Simulation summary

We ran r²SCAN on a neutral native gallium interstitial in monoclinic In4Ga2AlAs7 (space group Cm, monoclinic) (42-atom cell) and found that its maximum displacement of a host atom from its unrelaxed position is 0.280 angstrom.